At the DFT-PBEsol level, Mg4AlGa3As4O4 (P1) shows a formation energy per atom of -1.3 eV atom⁻¹.

At the SevenNet-0 (machine-learned potential) level, NbNi2 (Cmcm) (+1.6% biaxial strain in the (001) plane, other dimensions held) (remark: without LO-TO splitting) shows a highest optical phonon frequency at Γ of 221 cm^-1.